Q: What does HSE06@PBE give for the (110) surface of Ge2N2O [Cmc21] (4.9 Å film)?
A: The ionization potential (IP) is 7.52 eV.

Task: estimate the PBEsol result for Sb substituting for Sn (next to 3 Au, 2 Pd and 2 Sn) in InPdAu3Sn3 [Pm] (16.7% Sb).
Answer: cell length a 5.460 Å, lattice constant b 4.311 Å, lattice parameter c 14.64 Å, average nearest-neighbor distance at the 7-coordinate dopant site 2.936 Å and change in average atomic volume -0.022 %

Q: What does PBEsol give for the MoReS$_{2}$Te$_{2}$ (110) surface [#44] (15.0 Å slab)?
A: The calculated electronic band gap is 0.00 eV.

Task: estimate the PET-OMat-S (machine-learned potential) result for Ga$_{2}$AlNP$_{2}$ [#44].
Answer: minimum optical phonon frequency ω$_{min}$ at the Γ point (imaginary modes negative) 94.66 1/cm